rubidium sodium iron bromide Rb2NaFeBr6 (space group Immm, orthorhombic), ferromagnetic alignment by B3LYP -> theoretical electronic band gap 2.34 eV
lutetium selenide LuSe2 (space group C2/m, monoclinic) by DFT-PBEsol -> theoretical smallest valence-to-conduction band gap at the same k-point 1.196 eV
Cr-Fe-Pd compound CrFe2Pd (space group Fm-3m, cubic) by PBEsol+DMFT (remark: not the ground state) -> largest long-lived d-shell local moment in the paramagnetic state 2.027 μ_B, maximum equal-time d-shell moment 2.546 μ_B
strontium scandium niobium oxide Sr2ScNbO6 (space group I4/m, tetragonal) by optPBE-vdW -> E_form -3.42 eV/atom
Hf-Rh-Ni compound Hf5RhNi4 (space group P4/mmm, tetragonal) by MACE-MPA-0 (machine-learned potential) -> lowest optical-branch frequency at the BZ center (negative for an imaginary mode) 34.53 1/cm
Fe13Ge3 (space group Pm-3m), +1.5% biaxial strain in the (001) plane, other dimensions held by DFT (r2SCAN) -> electronic density of states near the Fermi level (within about 0.4 eV) 0.632 states/eV per atom, spin polarization P close to the Fermi level -44.73 %, largest on-site spin moment 2.902 μ_B
titanium hafnium molybdenum carbide Ti2HfMoC4 (space group C2/m, monoclinic), ε_biax = +0.75% in the (001) plane by hybrid DFT (HSE06) -> volume 10.7 Å³/atom
Ni-Zn compound NiZn7 (space group Fm-3m, cubic) by DFT (LDA) -> electronic density of states near the Fermi level (within about 0.2 eV) 0.268 states/eV per atom
B5PAs3Sb (space group R3m, rhombohedral) by vdW-DF3-opt1 -> electron effective mass m* 0.32 mₑ
PtNbSe2Te2 (space group P-3m1, trigonal) by vdW-DF-cx (remark: doubtful: it includes the strain energy of another functional's geometry) -> E_form -0.39 eV/atom
Ir-Ru compound Ir5Ru7 (space group P3m1, trigonal) by AM05 (remark: doubtful: it includes the strain energy of another functional's geometry) -> E_form -0.03 eV/atom
ZrTeSe4 (space group C2/m, monoclinic), ε_biax = +3% in the (100) plane by rev-vdW-DF2 -> theoretical electronic band gap 0.26 eV
SnGa2Si3O11 (space group P1, triclinic) by r2SCAN+D3(BJ) (remark: doubtful) -> directional harmonic mean hole mass ⟨1/mh*⟩⁻¹ 6.237 mₑ
PbHfSi2O8 (space group P3, trigonal) by DFT-PBEsol -> E_form -2.28 eV/atom
NiRh2Al3 (space group P-3m1) by optB88-vdW -> electronic density of states near the Fermi level (within about 0.2 eV) 0.604 states/eV per atom
Ta-Rh-Co compound TaRhCo2 (space group P4/mmm, tetragonal), ε_biax = -1% in the (100) plane by DFT-PBEsol -> volume 12.4 Å³/atom